DFT results

crystal	symmetry	system	functional	remark	result
ZrVI$_6$	P$\bar{3}$1m, #162	-	rVV10	not the ground state	maximum local spin moment 2.538 μ_B
VRu$_3$Si$_2$	P4/mmm, #123	Ru$_\text{Si}^{×}$, 24 atoms per supercell	r2SCAN	doubtful	DOS within ~0.4 eV of E$_F$ 0.519 states/eV per atom; spin polarisation near the Fermi level 26.90 %; net spin magnetic moment per cell 2.571 μ_B; maximum local spin moment 1.079 μ_B
V$_4$WIr$_5$(1 0 1)	P4/mmm, #123	thickness t = 10.8 Å	PET-MAD-S 1.6 (machine-learned potential)	doubtful: the cells may differ in a second way, such as a distortion that only some of them made, so their differences needn't come from the stated change	surface energy 2.95 J/m^2
BaMg2P2O8	P-3	-	r2SCAN	-	conduction-band effective mass 0.53 m₀
Ba4SSe3	R-3m	(11-20) surface, 4.6 Å film	LDA	-	electron affinity (EA) 1.18 eV
Hf$_3$PdNi$_2$Al$_3$	P$\bar{6}$2m, #189	-	MS-PBEl	-	DOS within ~0.4 eV of E$_F$ 0.456 states/eV per atom
CrMo$_2$CN$_2$(11$\bar{2}$0)	P$\bar{6}$m2, #187	thickness t = 5.6 Å	HSE06	doubtful: it includes the strain energy of another functional's geometry	surface energy 2.72 J/m^2
Sc3SnCN	P-3m1	-	r2SCAN	-	DOS within ~0.4 eV of E$_F$ 0.342 states/eV per atom
VNiSi	P3m1, #156	In$_\text{Si}$ (next to 4 Ni), substituted fraction x = 1/12	PBEsol	-	DOS within ~0.4 eV of E$_F$ 0.716 states/eV per atom; spin polarisation near the Fermi level -2.43 %
ZrNbMoN3	P-3m1	neutral H interstitial, 48-atom cell, from the pure elements	PBEsol	-	energy of formation 0.52 eV
RhPdCuIn	F$\bar{4}$3m, #216	Zn$_\text{In}$, x_Zn = 25%	HSE06	doubtful	DOS within ~0.4 eV of E$_F$ 0.287 states/eV per atom
Li3LaAs2	P-3m1	(10-10) surface, 11.2 Å film	HSE12s	-	electron affinity (EA) 3.50 eV
MgMnBi$_2$S$_4$Br$_2$(1 1 0)	C2/m, #12	thickness t = 11.1 Å	PBEsol+U	not the ground state	VBM depth below vacuum 5.73 eV
Na$_4$HF$_3$	Pm$\bar{3}$m, #221	Ca$_\text{Na}$ (next to 4 F and 2 H), substituted fraction x = 1/16	WC	doubtful	net spin magnetic moment per cell 0.272 μ_B; maximum local spin moment 0.003 μ_B
KCuTe(11$\bar{2}$0)	P$\bar{6}$m2, #187	thickness t = 19.7 Å	HSE06	-	theoretical lowest direct bandgap 1.865 eV
VGa$_3$	I4/mmm, #139	-	r2SCAN	-	average volume per atom 14.4 Å³ per atom